Calculated properties

When A15 Ta$_3$Au [Pm$\bar{3}$n, no. 223] (+1.5% biaxial strain in the (110) plane) is calculated with EAM (force field), the strain energy is 5.481 meV per atom and the mean in-plane normal stress in the tension-positive convention is 3.075 GPa.

We ran r2SCAN on Al$_3$GaAs$_4$ [P$\bar{4}$3m, no. 215] (-1.5% biaxial strain in the (111) plane) and found that its strain energy is 5.845 meV per atom and its mean in-plane normal stress in the tension-positive convention is -2.722 GPa.

When TiO2 [P3221] (+1.6% biaxial strain in the (0001) plane) is calculated with GFN1-xTB (tight binding), the strain energy is 1.609 meV per atom and the mean in-plane normal stress in the tension-positive convention is 0.948 GPa.

When 10H-SiC [P3m1] (+2.4% biaxial strain in the (0001) plane) is calculated with PBEsol, the strain energy is 21.01 meV per atom and the mean in-plane normal stress in the tension-positive convention is 12.96 GPa.

When CoAgCuPd [P3m1, no. 156] (+2.4% biaxial strain in the (0001) plane, other dimensions held) is calculated with PBEsol (remark: doubtful), the strain energy is 14.95 meV per atom.

When Mn$_2$CoO$_3$ [Immm, no. 71] (-2.4% biaxial strain in the (001) plane, other dimensions held) is calculated with MACE-MPA-0 (machine-learned potential), the strain energy is 15.02 meV per atom and the mean in-plane normal stress in the tension-positive convention is -9.234 GPa.

We ran GFN1-xTB (tight binding) on rocksalt titanium(III) nitride [Fm$\bar{3}$m, no. 225] (+2% biaxial strain in the (001) plane, other dimensions held) and found that its strain energy is 13.04 meV per atom and its mean in-plane normal stress in the tension-positive convention is 9.663 GPa.

When SnSiO$_4$ [Cmmm, no. 65] (+5.4% shear strain between [100] and [001]) is calculated with PBEsol, the strain energy is 18.45 meV per atom and the σ$_{shear}$ is 10.98 GPa.

When chalcopyrite CGSe [I$\bar{4}$2d, no. 122] (-0.8% biaxial strain in the (001) plane) is calculated with PBEsol, the strain energy is 0.769 meV per atom and the mean in-plane normal stress in the tension-positive convention is -0.683 GPa.

We ran MACE-MPA-0+D3(BJ) (machine-learned potential) on InAlN$_2$ [Cm, no. 8] (+3% uniaxial strain along [100], other dimensions held) and found that its strain energy is 9.319 meV per atom and its uniaxial stress σ (positive in tension) is 7.603 GPa.

When trigonal tellurium (-0.8% biaxial strain in the (0001) plane) is calculated with PET-OMat-S+D3(BJ) (machine-learned potential), the strain energy is 0.090 meV per atom and the mean in-plane normal stress in the tension-positive convention is -0.058 GPa.

When LiNbO3-type zinc tin trioxide (+1% uniaxial strain along [11-20]) is calculated with rigid-ion Morse (force field), the strain energy is 0.844 meV per atom and the uniaxial stress σ (positive in tension) is 2.488 GPa.

When Sn$_2$GeSiO$_8$ [I$\bar{4}$, no. 82] (+1.6% biaxial strain in the (110) plane, other dimensions held) is calculated with PBEsol, the strain energy is 5.714 meV per atom and the mean in-plane normal stress in the tension-positive convention is 5.952 GPa.

When 4H-germanium carbide (+1% biaxial strain in the (0001) plane) is calculated with MACE-MPA-0 (machine-learned potential), the strain energy is 3.368 meV per atom and the mean in-plane normal stress in the tension-positive convention is 4.323 GPa.

When TiWO$_5$ [Pmn2$_1$, no. 31] (+1.6% biaxial strain in the (001) plane, other dimensions held) is calculated with PET-OMat-S (machine-learned potential), the strain energy is 7.626 meV per atom and the mean in-plane normal stress in the tension-positive convention is 5.230 GPa.

We ran RPBE on a two-dimensional (2D) nanosheet of plumbous chloride (PbCl$_2$) (+0.5% uniaxial strain along a shortest lattice vector) and found that its strain energy is -0.041 meV per atom and its 2D uniaxial stress σ (positive in tension) is 0.086 N/m.

When Ba$_2$TiPbO$_6$ [Amm2, no. 38] (+3.6% biaxial strain in the (100) plane, other dimensions held) is calculated with SevenNet-l3i5 (machine-learned potential), the strain energy is 19.20 meV per atom and the mean in-plane normal stress in the tension-positive convention is 4.985 GPa.

When boron monoarsenide (BAs) [P6$_3$/mmc, no. 194] (+1% biaxial strain in the (0001) plane) is calculated with LDA, the strain energy is 4.946 meV per atom and the mean in-plane normal stress in the tension-positive convention is 4.533 GPa.

We ran MACE-MPA-0 (machine-learned potential) on trigonal YLuAl2O6 [P-3m1, trigonal] ((10-10) plane strained biaxially by -1%) and found that its strain energy is 1.944 meV per atom and its mean in-plane normal stress in the tension-positive convention is -2.667 GPa.

We ran rev-vdW-DF2 on Ge2Sb2Te5 [Cm] (+3% biaxial strain in the (001) plane) (remark: doubtful) and found that its strain energy is 14.31 meV per atom.

We ran MACE-MPA-0+D3(BJ) (machine-learned potential) on ScSbSe$_2$Te [R3m, no. 160] (+0.75% uniaxial strain along [1-100]) and found that its strain energy is 0.232 meV per atom and its uniaxial stress σ (positive in tension) is 0.369 GPa.

When ScHf$_4$N$_5$ [I4/m, no. 87] (-3% uniaxial strain along [110], other dimensions held) is calculated with PBE (remark: doubtful), the strain energy is 18.00 meV per atom.

When PdNi$_3$Si$_4$ [Pm, no. 6] (+3.6% uniaxial strain along [001], other dimensions held) is calculated with r2SCAN (remark: doubtful), the strain energy is 12.01 meV per atom.

We ran r2SCAN on Y$_3$Sc$_4$GaN$_8$ [Pmmm, no. 47] (+1% uniaxial strain along [100]) and found that its strain energy is 1.206 meV per atom and its uniaxial stress σ (positive in tension) is 3.130 GPa.

We ran PBE on HfZrNi2Sn2 [R3m] (+3% biaxial strain in the (11-20) plane) and found that its strain energy is 23.95 meV per atom and its mean in-plane normal stress in the tension-positive convention is 6.369 GPa.

We ran PBE+D3(BJ) on Sn$_3$ZnO$_4$ [Pmm2, no. 25] (-2.25% biaxial strain in the (001) plane) and found that its strain energy is 9.165 meV per atom and its mean in-plane normal stress in the tension-positive convention is -3.669 GPa.

When iron diboride (FeB$_2$) [Pnma, no. 62] (+1% biaxial strain in the (010) plane) is calculated with PET-OMat-S+D3(BJ) (machine-learned potential), the strain energy is 2.974 meV per atom and the mean in-plane normal stress in the tension-positive convention is 6.612 GPa.

When CaCu2ZrS4 [Pc] (+3.6% biaxial strain in the (100) plane) is calculated with PBEsol, the strain energy is 19.25 meV per atom and the mean in-plane normal stress in the tension-positive convention is 4.597 GPa.

When MoWO$_6$ [P4mm, no. 99] (-1.2% biaxial strain in the (110) plane) is calculated with CHGNet 0.3.0 (machine-learned potential) (remark: doubtful: the cells may differ in a second way, such as a distortion that only some of them made, so their differences needn't come from the stated change), the strain energy is 5.116 meV per atom.

We ran MACE-MPA-0 (machine-learned potential) on K$_4$AlTaCl$_{12}$ [R$\bar{3}$m, no. 166] (+0.8% biaxial strain in the (10-10) plane) (remark: doubtful: it relaxed to a cell whose proportions differ from the given one's by over 8%) and found that its strain energy is 0.166 meV per atom and its mean in-plane normal stress in the tension-positive convention is 0.104 GPa.

We ran PBEsol on a two-dimensional (2D) nanosheet of magnesium aluminium hydride (MgAl$_2$H$_8$) (+1% biaxial strain in its plane) and found that its strain energy is 0.170 meV per atom and its average in-plane stress (tensile positive) is 0.256 N/m.

When NaMg$_{14}$V [P$\bar{6}$m2, no. 187] (+1.6% biaxial strain in the (0001) plane, other dimensions held) is calculated with MACE-MPA-0 (machine-learned potential), the strain energy is 2.897 meV per atom and the mean in-plane normal stress in the tension-positive convention is 1.220 GPa.